Calculated properties

wurtzite aluminum nitride, N vacancy, charge 0, spin 1/2, about Cs symmetry, nucleus: Al with 3 N at 1.88 to 1.90 Å, with the most spin by DD-PBE0 on HSE06 geometries => quadrupole coupling eQVzz/h of ²⁷Al 8.68 MHz, net spin on the atom (in its Voronoi cell) 0.171 electrons
sapphire (aluminum oxide), oxygen divacancy, charge -1, spin 1/2, about Ci symmetry, nucleus: Al with 5 O at 1.88 to 1.98 Å, 2.86 Å from the atom with the most spin, mean of 2 alike by PBEsol on HSE06 geometries (remark: the sign means little, as η is near 1) => quadrupole coupling eQVzz/h of ²⁷Al -3.98 MHz